DFT results

According to harmonic transition-state theory on rev-vdW-DF2, the reaction Al(CH3)3* → Al(CH3)2* + CH3* on Al/Rh-terminated RhAl(110) precovered with 15.8 Rh per nm² (1.01 nm² cell) (remark: this method missed its lab check on clean surfaces' barriers; only an estimate, as no saddle converged; further bonds break past the saddle) has a reactive sticking coefficient at 300 °C (log10) of 0.0.